Computed values

According to r2SCAN+rVV10, RbCuPS₄ (space group I4/mcm) has an electron density of states mass of 7.9 m_e, an effective density of conduction states at 300 K of 5.6e+20 per cm³, a distance to the next conduction band of its spin of 0.00 eV, a hole mass of 2.9 m_e, a hole density of states mass of 6.8 m_e and an effective density of valence states at 300 K of 4.4e+20 per cm³.
At the r2SCAN level, CaNb₂O₆ (space group Pbam) shows an electron density of states mass of 1.0 m_e, an effective density of conduction states at 300 K of 2.6e+19 per cm³, a distance to the next conduction band of 0.16 eV, a hole mass of 2.6 m_e, a hole density of states mass of 4.0 m_e and an effective density of valence states at 300 K of 2e+20 per cm³.